Formula	Space group	Case	Method	Calculated band gap E_g [eV]	expt.
HgSe	Pnma, orthorhombic	sheet, 3 ML	HLE16	1.35	bulk HgSe (F-43m): band gap = 0.0 eV (zero-gap material)
CaY2As2	P4/mbm	(100) surface, 3.9 Å film	DFT-HSE06	0.00	-